Computed values

We ran r²SCAN on La2BiS in R-3m, no. 166 and found that its magnetization M is 0.00 Bohr magnetons per atom.
We ran r²SCAN on LaMgCo2 in Pmma, no. 51 (remark: the magnetic order is undecided) and found that its magnetization M is 0.76 Bohr magnetons per atom.
When BaYO(BO3) in Ama2, no. 40 is calculated with r²SCAN, the cell volume per atom is 14.5 A^3/atom.
When Cd2SnSiAs4 in I-4, no. 82 is calculated with r²SCAN+rVV10, the cell volume per atom is 25.8 A^3/atom.